| Formula | Space group | Theory | Remark | Calculated gap between filled and empty bands at the mesh's k-points, which can be wider than the band gap (0 if under 0.1 eV) [eV] |
|---|---|---|---|---|
| SrFeF4 | Cmc21 | PBE+U | - | 3.41 |
| Sr3CrNiO6 | R-3c | r²SCAN | - | 0.19 |
| cubic Mg4V6WO16 | I-43m | r²SCAN | - | 0.40 |
| tetragonal SrMn2F8 | I422 | PBE+U | - | 3.41 |
| Fe5SbO8 | C2 | r²SCAN | - | 0.00 |
| orthorhombic Ba3Mn4Hg6In | Immm | GGA-PBE | - | 0.00 |
| orthorhombic CaCr2O4 (calcium chromite) | Pnma | r²SCAN | - | 2.07 |
| BaMn2Sb2O7 | C2 | PBE+U | - | 0.88 |
| CaMnSiO4 | Pnma | PBE+U | - | 3.02 |
| Rb2Fe6O7 | Pnnm | PBE+U | - | 1.47 |
| rhombohedral NaCa3VO6 | R-3c | PBE+U | - | 2.07 |
| trigonal TiMnSn | P321 | GGA-PBE | - | 0.00 |
| Lu3Ni2Ge3 | Cmcm | GGA-PBE | - | 0.00 |
| G-phase Ti6Ni16Si7 | - | GGA-PBE | - | 0.00 |
| orthorhombic Eu2FeC4 | Ibam | PBE+U | - | 0.00 |
| orthorhombic Ba2Y2Ni4O11 | Cmmm | PBE+U | - | 0.00 |
| monoclinic AgMnP2O7 | P21 | r²SCAN | - | 0.82 |
| tetragonal PrNi2Bi2 | P4/nmm | GGA-PBE | 4f levels left out | 0.00 |
| monoclinic Mn2NiTeO6 | P21/c | r²SCAN | - | 1.25 |
| monoclinic Li3Mn6O13 | C2/m | r²SCAN | - | 0.00 |
| orthorhombic SrNi2C2 | Fddd | GGA-PBE | - | 0.00 |
| hexagonal Pr8CoGa3 | P63mc | GGA-PBE | 4f levels left out | 0.00 |
| orthorhombic Co2Cr2O7 | Fdd2 | PBE+U | - | 1.14 |
| Ba3CoGaO6 | R-3c | PBE+U | - | 2.74 |
| orthorhombic Mn2SO4 | Pnma | PBE+U | - | 2.43 |
| KBaFeO3 | Cmce | r²SCAN | - | 2.55 |
| hexagonal TbCo4B | P6/mmm | GGA-PBE | 4f levels left out | 0.00 |
| trigonal Pb3Fe2WO9 | P-3m1 | r²SCAN | - | 1.95 |
| cubic Sr2CrVO6 | Fm-3m | PBE+U | - | 1.26 |
| monoclinic Gd3Ni7P4 | C2/m | PBE+U | - | 0.00 |
| tetragonal Ba4MnO5 | I4/m | r²SCAN | - | 1.87 |
| Er4Ni5Ge6 | Cmc21 | GGA-PBE | 4f levels left out | 0.00 |